DFT results

[r²SCAN] monoclinic FeV2S4 (110) surface [C2/m], S termination above V: tensile surface stress averaged over directions = 0.8 N/m
[r2SCAN+rVV10] monoclinic Sr4Te3S (121) surface [P2/c], Sr termination above Sr2Te3S: tensile surface stress averaged over directions = 0.7 N/m